Calculated properties

Within HSE06, AgInSe2 (R-3m) is found to have a density of states N(E) averaged over approximately EF ± 0.4 eV of 0.243 states/eV per atom.
A neutral aluminum-on-zirconium antisite in ZrGaAl₂ (I4/mmm) (supercell size: 36 atoms) was studied in r2SCAN, where its density of states N(E) averaged over approximately EF ± 0.4 eV equals 0.296 states/eV per atom.
Indium replacing iron in Heusler MnFe₂Si (12.5% In substitution) was studied in r2SCAN, where its density of states N(E) averaged over approximately EF ± 0.4 eV equals 0.766 states/eV per atom, its spin polarization ratio near the Fermi energy equals -23.04 %, its M_tot per cell equals 24.81 μ_B and its max. atomic spin moment ms equals 2.903 μ_B.
Within PBEsol, a neutral calcium-on-aluminum antisite (site 2 of 4) in BaCa₃Al₈ (P3m1) (supercell size: 36 atoms) is found to have a density of states N(E) averaged over approximately EF ± 0.4 eV of 0.509 states/eV per atom.
Calcium replacing magnesium (next to 10 Mg and 2 Ni) in Mg₅Ni (P6̄2m) (1/30 substitution) was studied in PBEsol, where its density of states N(E) averaged over approximately EF ± 0.4 eV equals 0.446 states/eV per atom.
Within PBEsol, Pd3Pt3NiSn (Amm2) (remark: doubtful: the average over energy may be far from the value at the Fermi level itself, and can even change the other way) is found to have a density of states N(E) averaged over approximately EF ± 0.4 eV of 1.263 states/eV per atom.
A neutral Mn-on-Cr antisite (next to 4 Cr and 4 Mn) in TiCr2Mn (F-43m) (32-atom cell) was studied in AM05, where its density of states N(E) averaged over approximately EF ± 0.4 eV equals 0.718 states/eV per atom.
Within HSE06, IrCo₂Al₃ (P4/mmm) is found to have a density of states N(E) averaged over approximately EF ± 0.4 eV of 0.221 states/eV per atom, a spin polarization ratio near the Fermi energy of 14.28 % and a max. atomic spin moment ms of 0.826 μ_B.
LaCoC₂ (Amm2) was studied in HISS, where its density of states N(E) averaged over approximately EF ± 0.4 eV equals 0.068 states/eV per atom.
Within HSE12s, tin replacing zirconium (next to 2 C and 4 N) in HfZrCN (P4mm) (1/12 substitution) is found to have a density of states N(E) averaged over approximately EF ± 0.4 eV of 0.192 states/eV per atom.
Within PBEsol, Ge substituting for As (next to 2 As and 8 V) in V5As3 (C2/c) (1 in 12) (remark: doubtful: the average over energy may be far from the value at the Fermi level itself, and can even change the other way) is found to have a density of states N(E) averaged over approximately EF ± 0.4 eV of 0.757 states/eV per atom.
A neutral silicon-on-scandium antisite in V-phase Sc₂AlSi₂ (supercell size: 30 atoms) was studied in HSEsol, where its density of states N(E) averaged over approximately EF ± 0.4 eV equals 0.300 states/eV per atom.
Within r2SCAN, P substituting for C in Ti2VCN2 (I4mm) (1 in 5) is found to have a density of states N(E) averaged over approximately EF ± 0.4 eV of 0.505 states/eV per atom.
Within vdW-DF, a neutral gallium-on-silicon antisite in Ba₂Ga₃Si (Fmmm) (supercell size: 24 atoms) is found to have a density of states N(E) averaged over approximately EF ± 0.4 eV of 0.505 states/eV per atom.
Within SG4, Sc₄Ir₂In (R3̄m) is found to have a density of states N(E) averaged over approximately EF ± 0.4 eV of 0.614 states/eV per atom.
Zn substituting for Mg (4-fold site) in Mg2ScCu (P4mm) (12.5% Zn) was studied in PBEsol, where its density of states N(E) averaged over approximately EF ± 0.4 eV equals 0.653 states/eV per atom.
Within r2SCAN, a neutral Pt vacancy in Y2PtSi3 (Fmmm) (24-atom cell) is found to have a density of states N(E) averaged over approximately EF ± 0.4 eV of 0.347 states/eV per atom.
Sc₂ZrCoCu₂Al₃ (Amm2) was studied in SG4, where its density of states N(E) averaged over approximately EF ± 0.4 eV equals 0.871 states/eV per atom.
Lead replacing magnesium in CaMg₂Pd₉ (P4/mmm) (1/4 substitution) was studied in SCAN, where its density of states N(E) averaged over approximately EF ± 0.4 eV equals 0.762 states/eV per atom.
Within mTASK, Nb4Pt (Fmmm) is found to have a density of states N(E) averaged over approximately EF ± 0.4 eV of 0.902 states/eV per atom.
rock-salt LuS (Fm-3m) was studied in PBEsol, where its density of states N(E) averaged over approximately EF ± 0.4 eV equals 0.378 states/eV per atom.
Tantalum replacing copper (site 2 of 2) in famatinite-type Cu₃AsSe₄ (1/15 substitution) was studied in HSE06 (remark: doubtful: the run may have ended in a false, metastable or unconverged electronic or spin state), where its density of states N(E) averaged over approximately EF ± 0.4 eV equals 0.216 states/eV per atom.
MoPt₉Cu₂ (P4/mmm) was studied in OFR2, where its density of states N(E) averaged over approximately EF ± 0.4 eV equals 0.983 states/eV per atom.
SnNi2SeS2 (C2/m) was studied in r2SCAN, where its density of states N(E) averaged over approximately EF ± 0.4 eV equals 0.505 states/eV per atom, its Hill shear modulus equals 26.52 GPa, its VRH Young's modulus equals 68.32 GPa, its highest Γ-point phonon frequency of the simulation cell equals 349.3 1/cm, its energy relative to the composition-weighted average of SnNi₂Se₃ and SnNi₂S₃ in their P3̄m1 forms equals 25.22 meV per atom and its Poisson's ratio νH in the Hill approximation equals 0.288.
A neutral antimony-on-vanadium antisite in NbVGe₂Sb₂ (P4mm) (supercell size: 24 atoms) was studied in HISS+SOC, where its density of states N(E) averaged over approximately EF ± 0.4 eV equals 0.285 states/eV per atom.
Sc₂Pt₈As (P4/mmm) was studied in r2SCAN, where its density of states N(E) averaged over approximately EF ± 0.4 eV equals 0.400 states/eV per atom.
Within PBEsol, a neutral Al vacancy in Hf2Ti2Al3 (Cmmm) (28-atom cell) is found to have a density of states N(E) averaged over approximately EF ± 0.4 eV of 0.682 states/eV per atom.
Within r2SCAN, PdAu₂Cu₄Sn₅ (P3m1) is found to have a density of states N(E) averaged over approximately EF ± 0.4 eV of 0.394 states/eV per atom.
Within LDA, a neutral manganese-on-lanthanum antisite in LaMnGe (P4/nmm) (supercell size: 24 atoms) is found to have a density of states N(E) averaged over approximately EF ± 0.4 eV of 1.012 states/eV per atom, a spin polarization ratio near the Fermi energy of -28.51 %, a M_tot per cell of 19.76 μ_B and a max. atomic spin moment ms of 3.718 μ_B.
A neutral zirconium-on-rhodium antisite (site 3 of 3) in La₂ZrRh₄Sb₃ (P4̄m2) (supercell size: 30 atoms) was studied in HISS, where its density of states N(E) averaged over approximately EF ± 0.4 eV equals 0.547 states/eV per atom.
Within PBEsol, a neutral Cu interstitial in FeB-type YCu (Pnma) (32-atom cell) is found to have a density of states N(E) averaged over approximately EF ± 0.4 eV of 0.785 states/eV per atom.
Within HSE06, NiIrCu₁₂ (P1̄) is found to have a density of states N(E) averaged over approximately EF ± 0.4 eV of 0.347 states/eV per atom and an energy relative to the composition-weighted average of NiCu₆ and IrCu₆ in their C2/m forms of 0.829 meV per atom.